Simulation summary

surface decomposition of NbCl₅* to NbCl₄* + Cl* on the Si termination of NbSi₂(10-12)
functional: r2SCAN+rVV10//rev-vdW-DF2
remark: the same calculation in rev-vdW-DF2 missed its lab check; the surface itself rearranges; it probably has a faster way to split
activation barrier from the adsorbed reactant: 0.08 eV
energy of the transition state relative to the gas-phase reactant: -2.57 eV

In-Ga-Zn oxide (amorphous, 2:2:1 metal atomic ratio), O atom (bonded to 3 In and 1 Zn at 2.15 to 2.23 Å), defect-free, quenched sample 7
functional: DFT-r2SCAN
remark: such values missed their lab check; a learned potential made the glass
quadrupole coupling C_Q of ¹⁷O: 2.15 MHz
field-gradient asymmetry η: 0.76

wurtzite ZnO (P63mc), Au on Zn's site
functional: DFT-HSE06
distance from the Au atom to its nearest neighbour, O (charge +1): 1.99 Å
displacement of the Au atom from the lattice site (charge +1): 0.51 Å
distance from the Au atom to its nearest neighbour, O (charge 0): 2.03 Å
displacement of the Au atom from the lattice site (charge 0): 0.56 Å
distance from the Au atom to its nearest neighbour, O (charge -1): 2.05 Å
displacement of the Au atom from the lattice site (charge -1): 0.72 Å

single Pt adatom at a triangular-microfacet step edge (B step) on the (111) face of Cu
functional: transition-state theory on PBEsol with r2SCAN+rVV10's prefactor
remark: the same calculation in r2SCAN+rVV10 missed its lab check on barriers; the adatom is metastable, as it's lower once it enters or rearranges the surface; the prefactor is assumed, and may be tenfold off; only a scale, as the barrier is under 3 kT
rate per path of descending the step by exchange (25 °C): 5e+11 s⁻¹
rate per path of descending the step by exchange (100 °C): 6e+11 s⁻¹
rate per path of descending the step by exchange (250 °C): 7.4e+11 s⁻¹
rate per path of descending the step by exchange (400 °C): 8.3e+11 s⁻¹

In-Ga-O in the amorphous phase (In:Ga at. ratio 1:2), In atom (bonded to 5 O; 3.52 Å from the defect) at an O vacancy holding one H (charge -1; as H on metal; the missing O was bonded to 4 In; nearest metals In at 2.0 Å, In at 2.1 Å, In at 2.2 Å, In at 2.8 Å and Ga at 3.3 Å)
functional: DFT-r2SCAN
remark: such values missed their lab check, which had only other elements; a learned potential made the glass; metals trap two of the electrons, and in HSE06 such forms are almost never as stable as charge +1
quadrupole coupling C_Q of ¹¹⁵In: 73 MHz
field-gradient asymmetry η: 0.78

amorphous InGaZnO4 of low density (4.75 g/cm³), In atom (neighbours O at 2.09, 2.17, 2.19, 2.32, 2.34 and 2.38 Å; nearest metal Ga at 2.99 Å; 5.09 Å from the defect) at an O vacancy holding one H (charge 0; as H on metal; the missing O was bonded to 2 In and 1 Zn; nearest metals Zn at 1.7 Å, In at 2.3 Å, In at 2.4 Å, Ga at 3.2 Å and Ga at 3.7 Å)
functional: LAK on r2SCAN geometries
remark: not checked against measurements; a learned potential made the glass; the isotropic part lacks core polarization; this form is never the stable one in HSE06
isotropic ¹¹⁵In hyperfine coupling: 128 MHz
principal ¹¹⁵In hyperfine value (smallest in size): 123 MHz
principal ¹¹⁵In hyperfine value (middle in size): 123 MHz
principal ¹¹⁵In hyperfine value (largest in size): 137 MHz

a-Hf₂Si₂O₅N₂, reaction Si-N + HF → Si-F + H-N of one molecule with one Si-N bond, at one 1.69 Å bond picked for a low transition state, with the attacked Si bonded to 3 O and 1 N, and the leaving N to 1 Si and 3 Hf at angles of 95°, 97° and 138° to the bond
functional: PBE0-D3(BJ) on r2SCAN+rVV10 geometries
remark: the same calculation in r2SCAN+rVV10 missed its lab check on reaction energies; a learned potential made the glass; other bonds change too; the search is unsure in glasses with a metal; the molecule falls apart with no barrier; the attacked bond doesn't fully break
reaction energy (from the free gas and the empty glass, negative if favourable): -0.88 eV

aluminum (Al) (Fm-3m, no. 225), cleavage fracture on a (111) plane decorated with Cd_Al substitutional defects, 3.63 Cd per nm² or 1 per 4 primitive cells of the plane, neutral cell, cut between atomic planes 2.30 Å apart
functional: DFT-r2SCAN
remark: not checked against measurements
change in the rigid work of separation per Cd atom (from the pure crystal's): -0.52 eV
peak traction (in rigid separation): 11.1 GPa
relative change in the peak traction (from the pure crystal's): -18.1 %

HfO₂(001) (monoclinic, hydroxylated, bridging OH at 7.6 nm⁻²), Cl atom (in Cl3Hf; bonded to Hf, and to Hf of the surface; accepting an H bond from O) of the adsorbed product of the step O-H* + HfCl4 → O-HfCl3* + HCl, coverage 0.95 per nm²
functional: r2SCAN ΔSCF on r2SCAN+rVV10 geometries
remark: not checked against measurements; the product may have lower forms
core-level Cl 2p3/2 binding-energy shift (relative to Cl bonded to Hf in gaseous HfCl4): -1.95 eV
initial-state part of the Cl 2p3/2 shift (relative to Cl bonded to Hf in gaseous HfCl4): -0.74 eV
final-state (screening) part of the Cl 2p3/2 shift (relative to Cl bonded to Hf in gaseous HfCl4): -1.21 eV

gas-phase reaction MoOCl4 + C6H5OH → Mo(OC6H5)(OH)Cl4, second reactant: a molecular model of a phenolic hydroxyl; surface modeled: an oxidised carbon mask, or a resist
functional: ωB97M-V//ωB97X-D3(BJ)
Eckart tunneling factor at the highest transition state (100 °C): 3
Eckart tunneling factor at the highest transition state (200 °C): 1.9
Eckart tunneling factor at the highest transition state (300 °C): 1.5
Eckart tunneling factor at the highest transition state (400 °C): 1.4

reaction cyclo[CH(SiI₂)CHCHCHCH]* → cyclo[CH(SiI)CHCHCHCH]* + I* on Si-terminated CoSi₂(111)
functional: r2SCAN+rVV10//rev-vdW-DF2
remark: the same calculation in rev-vdW-DF2 missed its lab check; the saddle has no imaginary mode on a rigid slab
activation barrier from the adsorbed reactant: 0.09 eV

the gas-phase dissociative ionization e⁻ + Mo(C2Me2)(CO)4 → Mo(C2Me2)(CO)3⁺ + CO + 2 e⁻, C2Me2: 2-butyne
functional: r2SCAN-D4//ωB97X-D3(BJ)
remark: not checked against measurements
thermochemical threshold energy at 0 K: 9.00 eV

a-Si₃N₄ with 4.3 NH₂/nm² and 4.3 NH/nm², reaction NH2* + BuNH2 → C4H10N* + NH3 (BuNH2 = butylamine), 1.16 nm² cell, gas at 10 Pa
functional: transition-state theory on r2SCAN+rVV10
remark: this method missed its lab check on sticking probabilities; a higher saddle may lie on the way; its edge-sharing tetrahedra may be unusually reactive; one patch of a glass that a learned potential made; the slab has a lower form; with estimated vibrations
log10 of the prefactor of the reaction from the adsorbed state in s⁻¹ (250 °C): 13.2
log10 of the rate constant of the reaction from the adsorbed state in s⁻¹ (250 °C): -3.7

the gas-phase dissociation EtNH2 → C2H5 + NH2, parent molecule: ethylamine
functional: CCSD(T)//ωB97X-D3(BJ)
remark: not checked against measurements
bond dissociation energy at 0 K: 3.56 eV

Si-Si bond oxidation by H₂O₂ in water (silicon cluster model Si(OH)₃-SiH₃), 6 further explicit waters, etchant at 1 mol/L, multistep oxidation
functional: ωB97M-V/SMD//B3LYP-D4
remark: this method missed its lab check; in ωB97M-V/SMD it lies below a neighboring minimum, so is no barrier from that side
Gibbs energy of the first transition state relative to the separated reactants (Si-O forms and H transfer, 25 °C): 66.7 kJ/mol

clean GaAs(001)-β2(2×4), reaction In(CH3)3(g) → In(CH3)2* + CH3* (dissociative adsorption; In(CH3)2 goes to the As atom and CH3 to the Ga atom) at a threefold atom at the trench's edge and the dimer atom that it bears (bare Ga and bare As), 2.55 nm² cell
functional: r2SCAN+rVV10
length of the new In-As bond in the product: 2.73 Å
length of the new C-Ga bond in the product: 1.96 Å